r²SCAN+rVV10 run on PdSb2(100) deposited on GeF2(011) (remark: this method failed a lab check: work of separation) finished: ideal work of separation = 0.273 J/m²
r²SCAN+rVV10 with HSE06 band edges run on ZrTe(10-11)/ZnO(11-20) interface (remark: this method failed a lab check: a barrier's change between two metals on one substrate) finished: electron injection barrier = -0.0857 eV, hole injection barrier = 2.61 eV
r²SCAN+rVV10 run on hexagonal NbN(10-10) deposited on LaRh(010) finished: ideal work of separation = 2.18 J/m², minimum interfacial distance = 2.06 Å, CPD = 2.69 eV
r²SCAN+rVV10 run on P63/mmc Cd(10-10) on F-43m LiZnN(110) (remark: this method failed a lab check: work of separation) finished: ideal work of separation = 1.08 J/m²
DFT-HSE06 run on TaLaN3 (P2_1/c, #14) finished: theoretical minimum direct energy gap = 1.54 eV
r²SCAN+rVV10 run on WS2(0001) deposited on RbAu(110) finished: ideal work of separation = 0.396 J/m², minimum interfacial distance = 3.28 Å, interfacial dipole energy = 0.816 eV
HSE06 with r²SCAN's spin-orbit shift run on 1L-GeSe/1L-WS2 finished: theoretical energy gap of WS2 = 2.04 eV, theoretical energy gap of GeSe = 1.82 eV
r²SCAN+rVV10 with HSE06 band edges run on K2SO4(001) grown on TaON(11-1) finished: hole barrier from K2SO4 into TaON = -1.44 eV, electron barrier from TaON into K2SO4 = 3.07 eV